Simulation summary

Crystal & Space group & Case & Functional & Result & observed \\
\hline
lithium metatitanate & C2/c & - & DFT (PBEsol) & E$_{form}$ -2.74 eV per atom & Li2TiO3 (A): formation enthalpy -1670.7 kJ/mol (298 K) \\
Ta$_2$CN & P$\bar{6}$m2 & O dopant on a N site (O$_{\mathrm{N}}$) (site 2 of 2), x_O = 8.33% & DFT (PBEsol) & density of states within about 0.4 eV of the Fermi energy 0.462 states/eV per atom & - \\
Ta3Te4 & P63/m & (0001) surface, 3.6 Å film & DFT (r2SCAN) & mean NN distance 2.733 Å; slab thickness between the outermost nuclei 5.062 Å; min. internuclear distance 2.729 Å & - \\
B3 zinc oxide & - & Sn dopant on a Zn site (Sn$_{\mathrm{Zn}}$), 1 of 16 replaced & SCAN0 & theoretical widest band gap in the vicinity of the Fermi level 2.475 eV; theoretical gap between the highest occupied and lowest unoccupied levels 2.475 eV & undoped ZnO (zinc blende, F-43m): band gap 3.27 eV \\